Computed values

| Compound | Space group | Case | Functional | Remark | Result |
|---|---|---|---|---|---|
| hydroxyl-terminated α-Al2O3(0001) at a bridging OH coverage of 15.3 nm⁻² | - | Nb atom (bonded to 5 O, and to O of the surface) of intact adsorbed Nb(OEt)5, θ = 0.73 nm⁻² | r2SCAN+rVV10 | - | minimum Nb–O bond length 1.92 Å; longest Nb–O bond length 1.98 Å; Nb–O(surf) bond length 2.23 Å; perpendicular height above the outermost heavy atom of the adsorbate-free substrate 2.5 Å |
| polar orthorhombic (Pca21) Hf0.5Zr0.5O2 with La on 6.25% of the cation sites, Gd on 6.25% of the cation sites and compensating vacancies on 3.12% of the O sites | - | stress-free, one quasi-random Hf14Zr14La2Gd2O62 cell, single domain, axis 1 the long one and 3 along the polarization as counted from fluorite | DFT-r2SCAN | not checked against measurements | piezoelectric coefficient d33 -1.2 pm/V; piezoelectric coefficient d31 -0.9 pm/V; piezoelectric coefficient d32 -2.2 pm/V; piezoelectric coefficient d15 1.7 pm/V; piezoelectric coefficient d24 9.0 pm/V; effective d33,f of a film clamped by its substrate, along c -2.18 pm/V |
| Zn4SeS3 | P-43m, cubic | interstitial Cl atom, atomically ordered alloy | r2SCAN with HSE06 band edges | a lower state may be missing; the guest may have taken a host atom's site; a further charge may be stable | q_max (stable charge states) 1 e |
| Ga–O bond cleavage in Ga(OH)F(H2O)-OGa(OH)2(H2O) (a cluster model of Ga2O3) by HF in aqueous solution | - | 3 additional explicit water molecules, 1 M etchant, pathway in which the metal first binds the incoming group | ωB97M-V/SMD//B3LYP-D4 | this method missed its lab check; includes the metal's uptake of water; the metal may hold too few waters; forms with a further bridge, which can be much lower, were left out | electronic energy of the reactant complex relative to the isolated reactants -110.6 kJ/mol; electronic energy of the first saddle point (Ga–F bond making with H transfer) relative to the separated-reactant asymptote -71.6 kJ/mol; electronic energy change from the isolated reactants to the product complex -107.3 kJ/mol |
| amorphous In-Ga oxide (In:Ga = 3:1) | - | In atom (neighbours O at 2.09, 2.14, 2.20, 2.28 and 2.51 Å; H at 1.86 Å; nearest metal In at 3.06 Å; 1.86 Å from the defect) at an O vacancy holding one H (charge +1; as H on metal; the missing O was bonded to 3 In and 1 Ga; nearest metals In at 2.0 Å, In at 2.4 Å, Ga at 2.5 Å, In at 2.6 Å and In at 2.8 Å) | LAK ΔSCF on r2SCAN geometries | not checked against measurements; a learned potential made the glass; includes a lasting rearrangement of the glass; without the cell's charged background, about 0.2 eV higher per unit of positive charge | In 3d XPS binding energy shift vs. the mean over In atoms in the defect-free film 0.04 eV |
| Si(100)-(2×1), with one H on each dimer atom | - | band of the bend of SiH bonded to three Si (10 modes per cell) at the reacting site before the step Si-H* + Hf(MeCp)2Me(OMe) → Si-Hf(MeCp)2(OMe)* + CH4, 1.2 nm² cell | rev-vdW-DF2 | - | harmonic vibrational frequency (intensity-weighted average) 592 1/cm |
| α-cristobalite SiO2(101) with a single-silanol surface concentration of 4.9 × 10¹⁴ cm⁻² | - | reaction O-InMe2* + MeNH2 → O-InMe(NHMe)* + CH4 (co-reactant's ligand exchange; following O-H* + InMe3 → O-InMe2* + CH4; the grafted In is bonded to one O and one OH of the surface), 1.63 nm² surface cell | r2SCAN+rVV10 | not checked against measurements | ΔE from infinitely separated reactants to infinitely separated products for the best of the sites tested -0.68 eV |
| rocksalt-structured AlN with 16.7% of its cation sites taken by Ca and 16.7% by Ge | - | stress-free, Al32Ca8Ge8N48 SQS supercell, one configuration | r2SCAN+rVV10 | not checked against measurements | unit-cell edge length a 4.241 Å |